First-principles data

With r²SCAN, we obtain for the complex formed by C at the O position and Sr at the Zr position in monoclinic ZrO2 (charge 0, on the O site with 3 Zr at 2.05 to 2.16 Å) a Bader atomic charge at a single O site (distance to defect centre: 2.3 Å) of -1.25 e, a Bader atomic charge at a single Zr site (distance to defect centre: 2.5 Å) of 2.47 e, a Bader atomic charge at a single O site (distance to defect centre: 2.5 Å) of -1.29 e, a q_Bader(O) for one atom 2.6 Å from the defect center (lower of 2 distinct values at this distance) of -1.28 e, a partial charge q from Bader analysis of one O atom 2.6 Å away from the defect center, the higher in signed value of 2 types there of -1.22 e and a Bader atomic charge at a single Zr site (distance to defect centre: 2.6 Å) of 2.58 e. With r²SCAN on r²SCAN+rVV10 geometries, we obtain for a surface O atom (bonded to 3 W, and to Al of the adsorbate; 0.2 Å above the adsorbate-free surface's top heavy atom; one of 2 alike) beside the adsorbed product of the step AlMe3 → AlMe2* + Me* on (110) surface of tungsten with a 2×1 superstructure of oxygen in threefold hollows at half-monolayer coverage (coverage 0.88 per nm²) (remark: the product may have lower forms) a Bader atomic charge q(O) in the electronic ground state of -1.36 e, a Q_Bader of O (final state, incl. core-hole charge) of -0.88 e and a range of initial-state O 1s core-level shifts among like atoms (max − min) of 0.15 eV. Calculations on an added O atom (bonded to 2 Ti at 1.81 to 1.82 Å with an angle of 102°; 1.8 Å into the amorphous Ta2O5 from the electrode's outer plane) at interstitial O (1.8 Å into the amorphous Ta2O5 from the electrode's outer plane) in a stack of amorphous Ta2O5 between TiN(001) electrodes with 5.2 more O per nm² with r²SCAN (remark: one small model of the interface; includes a wider rearrangement of the stack; atoms move off their sites) yield a net atomic charge of O from Bader analysis of the ground state of -1.04 e and an electron gain Δn at the core-hole site (bands within ~1 eV of EF) of 0.01. With r²SCAN, we obtain for Ga on Al's site next to Si on Al's site in alpha-Al2O3 (R-3c) (charge -1) a mean QTAIM charge q(O) of 3 atoms 1.6 Å from the centre of the defect of -1.65 e, a mean QTAIM charge q(O) of 3 atoms 2.7 Å from the centre of the defect of -1.64 e, a mean QTAIM charge q(O) of 3 atoms 3.0 Å from the centre of the defect of -1.67 e, a mean QTAIM charge q(Al) of 3 atoms 3.0 Å from the centre of the defect of 2.52 e, a mean QTAIM charge q(Al) of 2 atoms 3.8 Å from the centre of the defect of 2.52 e and a mean QTAIM charge q(O) of 2 atoms 4.3 Å from the centre of the defect of -1.69 e. Calculations on an O atom (bonded to C and Si, and to Cu of the surface; one of 2 alike) of intact adsorbed Si(OMe)4 on adsorbate-free Cu (111) facet (coverage 1.14 per nm²) with r²SCAN on r²SCAN+rVV10 geometries yield a Bader atomic charge q(O) in the electronic ground state of -1.38 e, a Q_Bader of O (final state, incl. core-hole charge) of -0.82 e and a screening electrons gained by the adsorbate with the core hole (Bader count, which overstates charge transfer) of 0.34. With r²SCAN (VASP), we obtain for O substituting for C at an intrinsic stacking fault (ISF) on (111) in cubic C (Fd-3m, #227) (charge 0) an oxygen Bader net charge at the nearest site to the fault plane of -1.1 e, a d_min(O–C) at the site closest to the fault plane of 1.429 Å, an off-center displacement of O at the site closest to the fault plane of 0.33 Å, a Bader charge on O in the bulk-like region far from the fault of -0.9 e, a shortest nearest-neighbour distance d(O–C) at a site remote from the fault of 1.470 Å and an off-site shift Δr(O) at a site remote from the fault of 0.28 Å. Calculations on a surface O atom (bonded to Si, and to Sb of the adsorbate; 0.3 Å below the adsorbate-free surface's top heavy atom) beside the adsorbed product of the step O-SbCl2* + Te(SiMe3)2 → O-SbCl(Te(SiMe3))* + SiMe3Cl (earlier: SbCl3 binds at O-H and loses Cl as HCl) on (101) face of alpha-cristobalite SiO2 carrying 4.9 hydroxyls per square nanometre as single silanols (coverage 0.61 per nm²) with r²SCAN on r²SCAN+rVV10 geometries (remark: the product may have lower forms) yield a Bader atomic charge q(O) in the electronic ground state of -1.48 e. Calculations on B on Si's site next to P on Si's site in HfSiO4 (I41/amd) (charge 0) with r²SCAN yield a partial charge q from Bader analysis of one O atom 3.3 Å away from the defect center, the higher in signed value of 2 types there of -1.42 e, a Bader atomic charge at a single Hf site (distance to defect centre: 4.0 Å) of 2.73 e, a Bader atomic charge at a single O site (distance to defect centre: 4.1 Å) of -1.49 e, a Bader atomic charge at a single Hf site (distance to defect centre: 4.1 Å) of 2.74 e and a Bader atomic charge at a single O site (distance to defect centre: 4.2 Å) of -1.48 e.